| compound | system | functional | remark | segregation energy relative to bulk silicon [eV] | energy of segregation to the interface from within TiSi [eV] | partition energy in TiSi relative to Si [eV] |
|---|---|---|---|---|---|---|
| Si(110)/TiSi(010) heterointerface with Sn atoms occupying Si sites | 1.59·10¹⁴ at./cm² | r2SCAN | the contact is strongly strained; an idealized interface; this method failed its lab check | -0.73 | -2.30 | 1.57 |